compound; space group; case; functional; remark; NQCC of ¹¹⁵In [MHz]; atomic spin population (Voronoi partitioning) [electrons]
bixbyite diindium trioxide; -; In-site Ca (Ca_In), charge +1, spin 1, on the In site with 6 O at a mean 2.18 Å, about Ci symmetry, nucleus: In with 6 O at 2.11 to 2.24 Å, 2.23 Å from the atom with the most spin, mean of 2 alike; r2SCAN on HSE06 geometries; a lower, rearranged state exists; 159; -0.006
indium gallium zinc oxide; P2/m; Li-vacancy pair (Li_Zn–Va_O), Ga and Zn ordered in rows, charge 0, spin 1/2, on the O site with 3 In and 1 Zn at a mean 2.12 Å, about Cs symmetry, nucleus: In with 5 O at 2.13 to 2.19 Å, with the most spin; DD-PBE0 on HSE06 geometries; this charge is never the stable one; 170; 0.172